DFT results

formula; symmetry; system; theory; remark; result; experiment
Rb2Hg3Sn2S8; P-1; -; AM05; doubtful: it includes the strain energy of another functional's geometry; heat of formation -0.55 eV per atom; -
Ta3Nb3W4Mo4; Amm2; ordered, space group Amm2, 67% unlike pairs; DFT (PBEsol); -; bulk elastic modulus 253 GPa; -
MgZnO2; C2/m; -; DFT (PBEsol); -; "lowest optical-branch frequency at the BZ center (negative for an imaginary mode) 121.7 cm-1; relative permittivity εr (electronic contribution, averaged over directions) 4.120; n∞ (orientational average) 2.030"; -
LiNi5; Cmmm; -; r2SCAN meta-GGA; -; "electronic density of states near the Fermi level (within about 0.2 eV) 0.957 states/eV per atom; spin polarisation of the electronic states near the Fermi level -70.29 %; maximum site-projected spin moment 0.649 μB; energy relative to the P-62m phase -11.64 meV atom⁻¹"; -
8H-SiC; P63mc; +5.4% shear strain between [11-20] and [1-100]; evGW0@r2SCAN; -; computed band-gap energy 2.14 eV; unstrained SiC (8H, P63mc): band gap 2.86 eV (indirect, exciton gap)
NaRuO3; R-3c; -; TPSS; not the ground state; net magnetic moment μ 0.30 μ_B/atom; -
Mn3Ir4Ga; Pmmm; biaxially strained by -2.4% in the (001) plane; DFT (PBEsol); doubtful; "cell parameter a 3.479 Å; unit cell dimension b 3.756 Å; c-axis lattice parameter 7.874 Å; calculated density 16.19 g/cc; ⟨dNN⟩ 2.560 Å; shortest bond length from Ga to its first coordination sphere 2.560 Å"; -
InGaTe2; I222; -; DFT (PBEsol); -; heat of formation -0.22 eV per atom; -